formula; space group; system; theory; remark; result
SbTe3; C2, #5; -; r2SCAN+rVV10; -; V/N 32.9 Å3/atom
TiTaB4; Immm; -; DFT-r2SCAN; -; heat of formation -0.94 eV per atom
Al4BeMgSi2N8; Pm, #6; -; DFT-r2SCAN; -; heat of formation -1.48 eV per atom
TiAl2InO6; R-3, #148; -; r2SCAN+U; -; V/N 11.9 Å3/atom
Cu4Li2Na4SiTe7; C2221, #20; -; HSEsol; -; theoretical band gap Eg 1.30 eV
Ti2NiB2; Cmmm; compare: mixture; RPBE against the same mixture relaxed again; -; RPBE energy relative to the mixture of competing phases 21 meV/atom
VFeCs2Se4; P4222, #93; -; DFT-HSE06; -; theoretical lowest direct bandgap 2.04 eV
Ga2Ge2Te; I41/amd, #141; -; DFT-r2SCAN; -; heat of formation -0.17 eV per atom
CdZnO2; P-4m2; -; DFT-HSE06; -; theoretical band gap Eg 1.45 eV
Bi2TlK2F10; Pmmm, #47; -; DFT-r2SCAN; -; bulk elastic modulus 63 GPa
Pt3Fe5; Cmmm, #65; -; DFT-PBEsol; -; V/N 13.0 Å3/atom
KBa5Ni6O18; P-62m; -; DFT-r2SCAN; -; heat of formation -1.80 eV per atom
Zn3MgS4; Pmc21, #26; -; DFT-r2SCAN; -; heat of formation -0.98 eV per atom
TlPbOF; P4/nmm; -; DFT-HSE06; -; theoretical band gap Eg 2.04 eV
Mn3Br8; C2/c, #15; -; r2SCAN+U+rVV10; -; net spin moment 1.18 μ_B/atom
TiMg3ScSb4; Pmn21, #31; -; r2SCAN+rVV10; -; heat of formation -0.51 eV per atom
ScCoNiF7; Cc, #9; -; r2SCAN+U+rVV10; -; "density 4.13 g/cm3; formation energy with respect to competing phases 32 meV/atom"
FeTa2B2; P4/mbm, #127; double counting: fixed, bands: pbesol, kelvin: 600; PBEsol+DMFT at 600 K with a fixed double counting, paramagnetic; -; "energy gap from paramagnetic DMFT 0.0 eV; long-time local moment from DMFT 1.55 μB; instantaneous local moment (DFT+DMFT) 2.14 μB"
NbTe2; P63/mmc; -; r2SCAN+rVV10; the magnetic order is undecided; net spin moment 0.29 μ_B/atom
GaCu2O4; Imma, #74; -; r2SCAN+U; -; heat of formation -1.17 eV per atom
AlMn2NiLi2O8; C2/m, #12; -; r2SCAN+U; -; "rigidity modulus 82 GPa; Young's modulus 209 GPa"
AlWNi2; P-1, #2; -; DFT-r2SCAN; -; "density 10.87 g/cm3; formation energy with respect to competing phases 84 meV/atom; energy of cohesion 5.52 eV per atom; density of states at the Fermi level 0.46 per eV per atom"
orthorhombic FeYO3; -; -; DFT-r2SCAN; -; "largest altermagnetic band splitting 0.10 eV; mean altermagnetic band splitting 0.019 eV; energy gain of the most stable altermagnetic configuration over the lowest non-altermagnetic one 35.8 meV per magnetic atom"
Zn2Er; P6/mmm, #191; -; DFT-r2SCAN; -; V/N 19.2 Å3/atom
Cu4Ti3O8; P2/m; -; DFT-r2SCAN; -; "mean discharge potential against lithium with a lower cut-off of 0.05 V 0.97 V; capacity for lithium uptake on discharge to 0.05 V 816 mAh/g; ΔV/V0 after Li uptake to a lower cutoff of 0.05 V 59 %"
NiO; P63/mmc; -; r2SCAN+U; -; "largest altermagnetic band splitting 0.56 eV; mean altermagnetic band splitting 0.119 eV; energy gain of the most stable altermagnetic configuration over the lowest non-altermagnetic one 34.1 meV per magnetic atom"
In13P11S3 (11-20); P3, #143; -; r2SCAN+rVV10; -; specific surface energy 0.75 J m⁻²
SnCo3Si; Pmc21, #26; -; DFT-r2SCAN; the magnetic order is undecided; net spin moment 0.55 μ_B/atom
Cu2Co3O5; Pc; -; r2SCAN+U; -; "density 6.23 g/cm3; formation energy with respect to competing phases 47 meV/atom"
AgLa3O5; Pnma, #62; -; DFT-r2SCAN; -; heat of formation -3.07 eV per atom
Sn2OS3; P-3m1; -; r2SCAN+rVV10; -; "density 4.82 g/cm3; formation energy with respect to competing phases 83 meV/atom; energy of cohesion 3.96 eV per atom"
CuPt4Sb3; P6/mmm, #191; -; r2SCAN+rVV10; -; "density 12.45 g/cm3; formation energy with respect to competing phases 338 meV/atom; energy of cohesion 4.66 eV per atom; density of states at the Fermi level 0.57 per eV per atom"